Calculated properties

Within DFT (r2SCAN), rhombohedral HfTiSn2O6 (space group R3m) is found to have a net moment of 0.00 μB/atom.
tetragonal Li4Bi2O (space group I4/mmm) was studied in vdW-DF3-opt2, where its net moment equals 0.00 μB/atom.
Within DFT (r2SCAN), hexagonal Hf2Al3C4 (space group P63/mmc) is found to have a net moment of 0.00 μB/atom.
Within DFT (r2SCAN), monoclinic W3B2 (space group C2/m) is found to have a net moment of 0.00 μB/atom.
orthorhombic tungsten monoboride (WB) (space group Cmcm) was studied in DFT (PBEsol), where its net moment equals 0.00 μB/atom.
Within DFT (r2SCAN), Na4AgAu (space group P4/mcc) is found to have a net moment of 0.00 μB/atom.
orthorhombic YMg4Cu (space group Cmmm) was studied in DFT (r2SCAN), where its net moment equals 0.00 μB/atom.
hexagonal Sc3Zr3FeInBi (space group P-6) was studied in DFT (PBEsol), where its net moment equals 0.00 μB/atom.